{"compound": "BaCaMg4As4", "space_group": "Cmme", "method": "LDA", "calculated band-gap energy [eV]": 0.52}